Compound & Symmetry & Theory & Result \\
\hline
Ce2Ir5B2 & R-3m, rhombohedral & r²SCAN & bulk modulus K 224 GPa \\
La2Cu3AuAl4 & P-4m2, tetragonal & r²SCAN & interband contribution to ε_2 at 3 eV 9.1; interband contribution to ε_2 at 5 eV 8.7 \\